First-principles data

gallium nitride (GaN), nearest-neighbor Li_Ga–Li_i pair, charge 0, spin 1/2, about Cs symmetry, nucleus: Ga with 4 N at 1.94 to 1.95 Å, 4.37 Å from the atom with the most spin, mean of 2 alike
functional: hybrid DFT (HSE06)
remark: the isotropic part lacks core polarization
⁶⁹Ga principal hyperfine coupling constant (smallest in magnitude): -6.75 MHz
intermediate-magnitude principal value of the ⁶⁹Ga hyperfine tensor: -9.43 MHz
⁶⁹Ga A-tensor eigenvalue of largest magnitude: -9.77 MHz

monoclinic gallium oxide, nearest-neighbor Mg_Ga–S_O pair, charge 0, spin 1/2, on the O site with 3 Ga at a mean 1.91 Å and the Ga site with 6 O at a mean 2.00 Å, about C1 symmetry, nucleus: Ga with 3 O at 1.81 to 1.83 Å and 1 S at 2.21 Å, 2.21 Å from the atom with the most spin
functional: hybrid DFT (HSE06)
remark: this charge is never the stable one; the isotropic part lacks core polarization
⁶⁹Ga principal hyperfine coupling constant (smallest in magnitude): -45.4 MHz
intermediate-magnitude principal value of the ⁶⁹Ga hyperfine tensor: -48.0 MHz
⁶⁹Ga A-tensor eigenvalue of largest magnitude: -51.9 MHz